First-principles data

F₅LiSn₂ (Cc, #9) / DFT (r2SCAN) / n(Sn 5s) per atom summed over filled states: 1.7 / normalized first moment of the occupied Sn 5s projected density of states about the VBM: -3.41 eV / n(Sn 5p) per atom summed over filled states: 0.9 / normalized first moment of the occupied Sn 5p projected density of states about the VBM: -3.69 eV / n(F 2p) per atom summed over filled states: 5.6 / normalized first moment of the occupied F 2p projected density of states about the VBM: -4.04 eV